low-density amorphous InGaZnO4 (4.75 g/cm³), Zn atom (neighbours O at 1.98, 2.00, 2.02 and 2.02 Å; nearest metal Zn at 2.78 Å; 5.06 Å from the defect) at an O vacancy (charge +1; the missing O was bonded to 1 In, 1 Ga and 1 Zn; nearest metals In at 1.8 Å, Zn at 2.0 Å, Ga at 2.8 Å, In at 3.6 Å and Zn at 4.0 Å); LAK on r2SCAN geometries (remark: not checked against measurements; a learned potential made the glass; the isotropic part lacks core polarization; this form is never the stable one in HSE06); isotropic HFCC of ⁶⁷Zn 3.7 MHz; principal ⁶⁷Zn hyperfine coupling constant of smallest magnitude 2.7 MHz; principal ⁶⁷Zn hyperfine coupling constant of intermediate magnitude 3.0 MHz; zinc-67 principal hyperfine parameter A of largest magnitude 5.4 MHz